DFT results

At the r2SCAN level, an O atom (bonded to 1 In, 1 Ga and 1 Zn; 3.42 Å from the defect) at an O vacancy (charge +2; the missing O was bonded to 2 In and 1 Ga; nearest metals In at 2.2 Å, Ga at 2.3 Å, In at 2.4 Å, In at 3.3 Å and Ga at 3.6 Å) in a-InGaZnO4 (low density, 5.53 g/cc) (remark: not checked against measurements; a learned potential made the glass; without the cell's charged background, about 0.2 eV higher per unit of positive charge; with the core hole its sign may differ) shows an initial-state contribution to the O 1s binding energy shift from the average over O atoms in the defect-free film of 0.53 eV and an initial-state ΔBE(O 1s) vs. the same atom without the defect of 0.22 eV.